Q: What does r2SCAN with half a core hole give for an O atom (neighbours In at 2.02 Å (which has 5 O), In at 2.05 Å (5 O), In at 2.17 Å (5 O); 2.24 Å from the defect) at an O vacancy (charge +2; the missing O was bonded to 3 In; nearest metals In at 2.3 Å, In at 2.6 Å, In at 2.7 Å, Ga at 2.8 Å and Ga at 3.1 Å) in amorphous InGaZnO$_{4}$ generated with a cooling rate of 3 K/ps (remark: such values missed their lab check; a learned potential made the glass)?
A: The O K-edge absorption onset shift relative to the same atom without the defect is -0.16 eV and the E$_{centroid}$(with defect) − E$_{centroid}$(without defect) for the same atom's O K-edge absorption is -0.09 eV.

Task: estimate the r2SCAN with a full core hole result for an O atom (neighbours In at 2.17 Å (which has 5 O), In at 2.22 Å (5 O), In at 2.28 Å (4 O), In at 2.32 Å (6 O); 3.64 Å from the defect) at an O vacancy (charge 0; the missing O was bonded to 3 In; nearest metals In at 1.5 Å, In at 1.8 Å, In at 3.0 Å, In at 3.6 Å and In at 3.7 Å) in amorphous In2O3 (remark: such values missed their lab check; a learned potential made the glass).
Answer: O K-edge absorption onset shift relative to the same atom without the defect -0.33 eV and E$_{centroid}$(with defect) − E$_{centroid}$(without defect) for the same atom's O K-edge absorption -0.16 eV

Q: What does LAK with a full core hole on r2SCAN geometries give for an O atom (of a hydroxyl; neighbours Ga at 1.95 Å (which has 5 O), Ga at 1.96 Å (5 O); H at 0.975 Å; 0.98 Å from the defect) at interstitial H (charge +1; as a hydroxyl; nearest metals Ga at 2.3 Å, Ga at 2.4 Å, Ga at 2.5 Å, Ga at 2.7 Å and Ga at 3.1 Å) in amorphous Ga$_{2}$O$_{3}$ (remark: such values missed their lab check; a learned potential made the glass)?
A: The O K-edge absorption onset shift relative to the same atom without the defect is 1.61 eV and the E$_{centroid}$(with defect) − E$_{centroid}$(without defect) for the same atom's O K-edge absorption is 1.28 eV.

Q: What does LAK with a full core hole on r2SCAN geometries give for an O atom (of a hydroxyl; neighbours Zn at 2.01 Å (which has 4 O), Zn at 2.12 Å (4 O), In at 2.14 Å (5 O); H at 1.011 Å; 1.01 Å from the defect) at interstitial H (charge +1; as a hydroxyl; nearest metals Zn at 2.3 Å, Zn at 2.4 Å, Zn at 2.4 Å, In at 2.5 Å and Zn at 2.6 Å) in amorphous phase of In-Ga-Zn-O with 1:1:4 cation stoichiometry (remark: such values missed their lab check; a learned potential made the glass; includes a lasting rearrangement of the glass)?
A: The O K-edge absorption onset shift relative to the same atom without the defect is 1.75 eV and the E$_{centroid}$(with defect) − E$_{centroid}$(without defect) for the same atom's O K-edge absorption is 1.51 eV.

Task: estimate the LAK with a full core hole on r2SCAN geometries result for an O atom (neighbours Zn at 1.94 Å (which has 4 O), Zn at 1.97 Å (4 O), In at 2.13 Å (6 O); 2.43 Å from the defect) at an O vacancy (charge +2; the missing O was bonded to 4 In; nearest metals In at 2.1 Å, In at 2.3 Å, In at 2.3 Å, In at 2.6 Å and Zn at 3.0 Å) in non-crystalline In-Zn oxide of metal composition In:Zn = 1:1 (remark: such values missed their lab check; a learned potential made the glass).
Answer: O K-edge absorption onset shift relative to the same atom without the defect -0.62 eV and E$_{centroid}$(with defect) − E$_{centroid}$(without defect) for the same atom's O K-edge absorption -0.16 eV

Q: What does r2SCAN with half a core hole give for an O atom (of a hydroxyl; neighbours In at 2.13 Å (which has 6 O), Ga at 2.20 Å (5 O), In at 2.25 Å (5 O); H at 0.972 Å; 0.97 Å from the defect) at interstitial H (charge +1; as a hydroxyl; nearest metals In at 2.8 Å, Ga at 2.9 Å, In at 2.9 Å, In at 3.1 Å and In at 3.1 Å) in amorphous In-Ga oxide (In:Ga = 3:1) (remark: such values missed their lab check; a learned potential made the glass; includes a lasting rearrangement of the glass)?
A: The O K-edge absorption onset shift relative to the same atom without the defect is 2.34 eV and the E$_{centroid}$(with defect) − E$_{centroid}$(without defect) for the same atom's O K-edge absorption is 1.34 eV.

Task: estimate the LAK with a full core hole on r2SCAN geometries result for an O atom (neighbours Ga at 1.89 Å (which has 4 O), Zn at 1.97 Å (3 O), Zn at 2.09 Å (5 O), In at 2.16 Å (5 O); 2.58 Å from the defect) at an O vacancy (charge +2; the missing O was bonded to 2 In and 2 Zn; nearest metals In at 2.2 Å, In at 2.3 Å, Zn at 2.4 Å, Zn at 2.8 Å and Zn at 3.0 Å) in amorphous In-Ga-Zn oxide (In:Ga:Zn = 3:1:1) (remark: such values missed their lab check; a learned potential made the glass).
Answer: O K-edge absorption onset shift relative to the same atom without the defect -0.26 eV and E$_{centroid}$(with defect) − E$_{centroid}$(without defect) for the same atom's O K-edge absorption -0.10 eV

Task: estimate the r2SCAN with a full core hole result for an O atom (neighbours In at 2.05 Å (which has 5 O), In at 2.15 Å (5 O), In at 2.31 Å (6 O), In at 2.54 Å (6 O); 2.59 Å from the defect) at an O vacancy (charge +2; the missing O was bonded to 3 In and 1 Zn; nearest metals In at 2.4 Å, In at 2.5 Å, Zn at 2.7 Å, In at 2.9 Å and Zn at 3.1 Å) in amorphous phase of In-Ga-Zn-O with 5:1:6 cation stoichiometry (remark: such values missed their lab check; a learned potential made the glass).
Answer: O K-edge absorption onset shift relative to the same atom without the defect -1.15 eV and E$_{centroid}$(with defect) − E$_{centroid}$(without defect) for the same atom's O K-edge absorption -0.15 eV

Q: What does r2SCAN with half a core hole give for an O atom (of a hydroxyl; neighbours In at 2.18 Å (which has 6 O), In at 2.19 Å (6 O), In at 2.27 Å (5 O); H at 0.984 Å; 0.98 Å from the defect) at interstitial H (charge +1; as a hydroxyl; nearest metals In at 2.3 Å, In at 2.5 Å, In at 2.6 Å, Ga at 2.6 Å and In at 3.2 Å) in amorphous In-Ga-Zn oxide (In:Ga:Zn = 5:1:3) (remark: such values missed their lab check; a learned potential made the glass)?
A: The O K-edge absorption onset shift relative to the same atom without the defect is 2.41 eV and the E$_{centroid}$(with defect) − E$_{centroid}$(without defect) for the same atom's O K-edge absorption is 1.43 eV.

Q: What does r2SCAN with half a core hole give for an O atom (of a hydroxyl; neighbours In at 2.16 Å (which has 6 O), In at 2.16 Å (6 O), Zn at 2.39 Å (5 O); H at 0.985 Å; 0.98 Å from the defect) at interstitial H (charge +1; as a hydroxyl; nearest metals Zn at 2.2 Å, In at 2.5 Å, In at 2.6 Å, In at 2.7 Å and In at 2.9 Å) in amorphous phase of In-Ga-Zn-O with 10:1:1 cation stoichiometry (remark: such values missed their lab check; a learned potential made the glass)?
A: The O K-edge absorption onset shift relative to the same atom without the defect is 2.51 eV and the E$_{centroid}$(with defect) − E$_{centroid}$(without defect) for the same atom's O K-edge absorption is 1.53 eV.

Task: estimate the r2SCAN with a full core hole result for an O atom (neighbours Zn at 1.98 Å (which has 5 O), In at 2.02 Å (5 O), In at 2.15 Å (6 O); 3.02 Å from the defect) at an O vacancy (charge 0; the missing O was bonded to 2 In and 1 Ga; nearest metals Ga at 1.6 Å, In at 1.9 Å, In at 2.6 Å, Zn at 2.7 Å and Zn at 2.9 Å) in amorphous phase of In-Ga-Zn-O with 2:1:1 cation stoichiometry (remark: such values missed their lab check; a learned potential made the glass).
Answer: O K-edge absorption onset shift relative to the same atom without the defect -0.49 eV and E$_{centroid}$(with defect) − E$_{centroid}$(without defect) for the same atom's O K-edge absorption -0.05 eV

Task: estimate the r2SCAN with half a core hole result for an O atom (neighbours Ga at 1.92 Å (which has 4 O), In at 2.12 Å (5 O), In at 2.15 Å (5 O); 2.53 Å from the defect) at an O vacancy (charge 0; the missing O was bonded to 3 Ga; nearest metals Ga at 1.5 Å, Ga at 1.7 Å, Ga at 2.5 Å, In at 3.0 Å and Ga at 3.3 Å) in amorphous In-Ga oxide (In:Ga = 1:1) (remark: such values missed their lab check; a learned potential made the glass).
Answer: O K-edge absorption onset shift relative to the same atom without the defect 0.07 eV and E$_{centroid}$(with defect) − E$_{centroid}$(without defect) for the same atom's O K-edge absorption -0.06 eV

Q: What does r2SCAN with a full core hole give for an O atom (neighbours Ga at 1.86 Å (which has 4 O), Zn at 2.12 Å (4 O), In at 2.16 Å (5 O), Zn at 2.18 Å (4 O); 2.54 Å from the defect) at an O vacancy (charge +2; the missing O was bonded to 1 In, 1 Ga and 2 Zn; nearest metals In at 2.3 Å, Zn at 2.4 Å, Zn at 2.5 Å, Ga at 3.1 Å and Zn at 3.2 Å) in amorphous phase of In-Ga-Zn-O with 4:1:1 cation stoichiometry (remark: such values missed their lab check; a learned potential made the glass; includes a lasting rearrangement of the glass)?
A: The O K-edge absorption onset shift relative to the same atom without the defect is -0.17 eV and the E$_{centroid}$(with defect) − E$_{centroid}$(without defect) for the same atom's O K-edge absorption is 0.02 eV.

Task: estimate the r2SCAN with a full core hole result for an O atom (neighbours Ga at 1.90 Å (which has 3 O), In at 2.07 Å (5 O), In at 2.33 Å (6 O), In at 2.40 Å (5 O); 2.42 Å from the defect) at an O vacancy (charge 0; the missing O was bonded to 2 In and 1 Ga; nearest metals Ga at 1.6 Å, In at 1.8 Å, In at 1.9 Å, In at 3.1 Å and Ga at 3.3 Å) in amorphous phase of In-Ga-Zn-O with 4:2:3 cation stoichiometry (remark: such values missed their lab check; a learned potential made the glass).
Answer: O K-edge absorption onset shift relative to the same atom without the defect -0.48 eV and E$_{centroid}$(with defect) − E$_{centroid}$(without defect) for the same atom's O K-edge absorption -0.19 eV

Q: What does LAK with a full core hole on r2SCAN geometries give for an O atom (neighbours Zn at 1.86 Å (which has 3 O), Ga at 1.89 Å (4 O), Zn at 1.95 Å (3 O), Zn at 2.17 Å (3 O); 2.7 Å from the defect) at an O vacancy (charge 0; the missing O was bonded to 1 Ga and 2 Zn; nearest metals Zn at 1.6 Å, Ga at 1.6 Å, Zn at 2.2 Å, Zn at 2.6 Å and Ga at 3.3 Å) in amorphous phase of In-Ga-Zn-O with 1:3:6 cation stoichiometry (remark: such values missed their lab check; a learned potential made the glass)?
A: The O K-edge absorption onset shift relative to the same atom without the defect is -0.29 eV and the E$_{centroid}$(with defect) − E$_{centroid}$(without defect) for the same atom's O K-edge absorption is 0.03 eV.

Q: What does r2SCAN with half a core hole give for an O atom (of a hydroxyl; neighbours Ga at 1.95 Å (which has 4 O), Zn at 2.01 Å (4 O), In at 2.35 Å (5 O); H at 0.981 Å; 0.98 Å from the defect) at interstitial H (charge +1; as a hydroxyl; nearest metals Ga at 2.5 Å, Zn at 2.6 Å, Zn at 2.6 Å, Ga at 2.7 Å and In at 2.7 Å) in amorphous In-Ga-Zn oxide (In:Ga:Zn = 1:1:2) (remark: such values missed their lab check; a learned potential made the glass)?
A: The O K-edge absorption onset shift relative to the same atom without the defect is 2.44 eV and the E$_{centroid}$(with defect) − E$_{centroid}$(without defect) for the same atom's O K-edge absorption is 1.33 eV.

Q: What does r2SCAN with half a core hole give for an O atom (neighbours Zn at 1.95 Å (which has 4 O), Zn at 2.00 Å (4 O), Zn at 2.02 Å (4 O), Zn at 2.12 Å (3 O); 3.7 Å from the defect) at an O vacancy (charge 0; the missing O was bonded to 2 In and 2 Zn; nearest metals In at 1.4 Å, Zn at 2.1 Å, In at 2.7 Å, Zn at 3.2 Å and Zn at 3.3 Å) in non-crystalline In-Zn oxide of metal composition In:Zn = 1:3 (remark: such values missed their lab check; a learned potential made the glass; includes a lasting rearrangement of the glass)?
A: The O K-edge absorption onset shift relative to the same atom without the defect is -0.15 eV and the E$_{centroid}$(with defect) − E$_{centroid}$(without defect) for the same atom's O K-edge absorption is -0.18 eV.